When a neutral S vacancy in NiSO₄ (space group #63) (48-atom cell) is calculated with r2SCAN (remark: not the ground state), the avg. 1NN radial relaxation around the defect (+ outward, − inward) is -0.260 angstrom and the maximum atomic displacement in the host lattice is 1.465 angstrom. When a substitutional S impurity at the P site (site 2 of 4) in Ga₃Al₄P₄As₃ (space group #160) (1 in 12) is calculated with HSE06 (remark: doubtful: it includes the strain energy of another functional's geometry), the substitutional energy is 0.75 eV. When the (10-10) surface of Sc3RhNi2Sn3 (space group P-62m) (6.3 Å film) is calculated with r2SCAN, the nearest-neighbor distance averaged over all atoms is 2.647 angstrom, the separation of the film's two opposite outermost atomic planes is 4.727 angstrom and the shortest interatomic distance is 2.527 angstrom. We ran r2SCAN+D3(BJ) on a neutral Zr vacancy (15-fold site) in Zr₂PdGe₂ (space group #12) (30-atom cell) and found that its N(E) within ~0.4 eV of E_F is 0.472 states/eV per atom. We ran optB88-vdW on rutile IrO₂ and found that its N(E) within ~0.4 eV of E_F is 0.479 states/eV per atom. We ran TPSS on Mn substituting for Li (12-fold site) in Li8PtO6 (space group R-3) (12.5% Mn) and found that its total spin magnetic moment of the cell is 4 μ_B and its maximum spin magnetic moment on a single atom is 3.453 μ_B. When RuRh₂Pd(112̄0) (space group #166) (5.4 Å film) is calculated with PBEsol, the N(E) within ~0.2 eV of E_F is 1.538 states/eV per atom. We ran r2SCAN+SOC on Sr₂AuCu(010) (space group #11) (8.9 Å film) and found that its vacuum work function is 2.74 eV. When Pd substituting for Ni (site 1 of 2) in PtNi2Cu3Al6 (space group P4mm) (1 in 8) is calculated with HISS, the N(E) within ~0.4 eV of E_F is 0.180 states/eV per atom. We ran r2SCAN on the (110) surface of Pb2Ti3O8 (space group C2/m) (5.3 Å film) and found that its computed direct band gap is 3.166 eV. When Cu₃AsTe₄(010) (space group #31) (14.3 Å film) is calculated with PBEsol, the N(E) within ~0.2 eV of E_F is 0.500 states/eV per atom. We ran HSE06 on CsSrBi(100) (space group #129) (11.4 Å film) and found that its valence band maximum below the vacuum level is 3.10 eV.